First-principles data

Formula  System  Theory  Remark  Result
Al(111)/wz-Al0.67Sc0.33N(0001)/Al(111) heterostructure under short-circuit conditions  8 cation planes thick, ordered alloy with zigzag chains of the rarer cation, fcc Al strained to fit the film, abrupt single-domain model, polarized from bottom to top, with one N vacancy in the layer of cation plane 2 from the bottom, one per 55 Å², neutral cell  LDA on r²SCAN+rVV10 geometries  not checked against measurements; an electrode reconstructed  uncorrected vacancy formation energy referenced to N2 at 0 K 4.49 eV
short-circuited Pt(111)/Hf0.5Zr0.5O2(111)/Pt(111) capacitor with the film in the ferroelectric Pca2_1 phase  6 cation planes thick, ordered alloy, fcc Pt strained to fit the film, abrupt single-domain model, polarization counted from cubic fluorite, polarized from bottom to top, with one O vacancy just above cation plane 4 from the bottom (by its place in the cubic fluorite), on a site that is fourfold in the bulk, one per 45 Å², neutral cell  RPBE on r²SCAN+rVV10 geometries  not checked against measurements; an electrode reconstructed; includes a change in the film far from the defect  uncorrected vacancy formation energy referenced to O2 at 0 K 5.12 eV
IrAl(110)/wz-AlN(0001)/IrAl(110) stack in short circuit  8 cation planes thick, CsCl-type IrAl strained to fit the film, abrupt single-domain model, polarized from bottom to top, with one N vacancy in the outermost layer at the bottom interface, one per 83 Å², neutral cell  PBEsol with a finer k-mesh on r²SCAN+rVV10 geometries  not checked against measurements; the electrode is strained by up to 5.8%; an electrode reconstructed  uncorrected vacancy formation energy referenced to N2 at 0 K 1.96 eV
W(110)/wz-AlN(0001)/W(110) heterostructure under short-circuit conditions  8 cation planes thick, bcc W strained to fit the film, abrupt single-domain model, polarized from bottom to top, with one N vacancy in the layer of cation plane 7 from the bottom, one per 42 Å², neutral cell  RPBE on r²SCAN+rVV10 geometries  not checked against measurements  uncorrected vacancy formation energy referenced to N2 at 0 K 4.09 eV
short-circuited Ir(111)/Hf0.5Zr0.5O2(111)/Ir(111) capacitor with the film in the ferroelectric Pca2_1 phase  6 cation planes thick, ordered alloy, fcc Ir strained to fit the film, abrupt single-domain model, polarization counted from cubic fluorite, polarized from bottom to top, with one O vacancy just above cation plane 5 from the bottom (by its place in the cubic fluorite), on a site that is threefold in the bulk, one per 45 Å², neutral cell  RPBE on r²SCAN+rVV10 geometries  not checked against measurements; the vacancy moved to another sort of site, and these values are for that one  uncorrected vacancy formation energy referenced to O2 at 0 K 2.72 eV